Compound & Symmetry & System & Method & Remark & Result \\
\hline
Al4Ga2PAs5 & P3m1 & neutral point defect As(Ga) (site 1 of 2), 36-atom supercell, elemental reference states & r2SCAN & doubtful: it includes the strain energy of another functional's geometry & formation energy 2.41 eV \\
rock-salt calcium selenide & Fm-3m & (001) slab, 14.9 Å thick film & PBE & - & mean distance to the nearest neighbour 2.946 Å; distance between the film's outermost nuclei 12.01 Å; shortest distance between two atoms 2.898 Å \\
Zr4S4TeSe3 & - & freestanding sheet & PBEsol & - & electron affinity 5.23 eV \\
TiSe (titanium monoselenide) & Pnma & (001) slab, 15.7 Å thick film & LDA & - & work function 4.11 eV \\